First-principles data

Within GGA-PBEsol, hexagonal Ni2Be3B in P63/mmc (compare: mixture) is found to have an electronic band gap from the PBE functional revised for solids (PBEsol) of 0.00 eV. In experiments on Nb5Si3 (I4/mcm), the band gap is 0 eV (metallic, no gap). tetragonal Nb5Si3 (pentaniobium trisilicide) in I4/mcm (compare: mixture) was studied in GGA-PBEsol, where its electronic band gap from the PBE functional revised for solids (PBEsol) equals 0.00 eV.